Calculated properties

Calculations on hcp Ru (P6₃/mmc) with GFN1-xTB (tight binding) yield a softest optical mode frequency at q = 0 (negative if unstable) of 157.2 cm-1.

With DFT-PBE, we obtain for Pt₃In₃Sn₂ (Pmm2) (+1% biaxial strain in the (100) plane) (remark: doubtful: the k-mesh, or the interpolation on it, may be too coarse) a strain energy of 1.104 meV per atom and an average in-plane stress (tensile positive) of 1.054 GPa.

Calculations on InBPSb (R3m) with PET-OMat-S (machine-learned potential) yield a mean atomic volume of 22.3 Å³/atom.

Calculations on NiSiAs (F4̄3m) with DFT-r2SCAN yield a mean atomic volume of 15.0 Å³/atom.

Calculations on BaCd₃S₄ (Pm3̄m) with MACE-MPA-0 (machine-learned potential) yield a bulk modulus B0 of 54 GPa.

With DFT (LDA), we obtain for an atomically thin sheet of CrMoO₆ (+0.5% biaxial strain in its plane) a hole effective mass mh* harmonically averaged over directions of 1.085 m_e, a strain energy of 0.328 meV per atom and an avg. in-plane σ2D (tension > 0) of 0.622 N/m.

Calculations on Sc₂In₂AlN₅ (Cm) with DFT-PBEsol (remark: without LO-TO splitting) yield a highest optical phonon frequency at Γ of 629 cm-1.

Calculations on GaAlNAs (Pmm2) (+0.75% uniaxial strain along [100]) with DFT-PBE (remark: doubtful) yield a near-Fermi-level density of states (DOS, window half-width ≈ 0.2 eV) of 0.143 states/eV per atom.